Calculated properties

a free-standing (011) film of 8 cation layers cut from monoclinic (P21/c) ZrO2, with 1 × (3 O replaced by 2 N) on each face per 38 Å² cell by r2SCAN+rVV10 (remark: not checked against measurements) → ionisation energy change ΔIE from the bare film (bulk band-edge reference, two-face average) -0.97 eV
slab model of the orthorhombic Pca21 Hf0.5Zr0.5O2 (101) surface (free-standing, 8 cation layers), polar axis c, Hf and Zr in alternate planes, with 3 × (O added as a peroxide) on each face per 37 Å² cell by r2SCAN+rVV10 (remark: not checked against measurements; the bare film is only metastable) → ionisation energy change ΔIE from the bare film (bulk band-edge reference, two-face average) 1.49 eV
freestanding (001)-oriented film of θ-phase Al2O3 (C2/m, 6 cation layers thick), indexed on a 11.8 × 2.9 × 5.6 Å cell, 2×1 cell, with 2 H2O taken up on each face per 34 Å² cell by one-shot HSE06 on r2SCAN+rVV10 orbitals and geometries (remark: not checked against measurements; sensitive to the arrangement of H) → ionisation energy change ΔIE from the bare film (bulk band-edge reference, two-face average) -3.18 eV